DFT results

Within r²SCANh, sinoite (Si₂ON₂) is found to have a net spin moment of 0.00 Bohr magnetons per atom.
Tl3S4 (R-3m) was studied in r²SCAN+rVV10, where its net spin moment equals 0.00 Bohr magnetons per atom.
Within DFT-r2SCAN, Hg2 N1 Ta3 (P4₁32) is found to have a net spin moment of 0.00 Bohr magnetons per atom.
Within r²SCAN+rVV10, Ca1 O3 Sn2 (Pnma) is found to have a net spin moment of 0.00 Bohr magnetons per atom.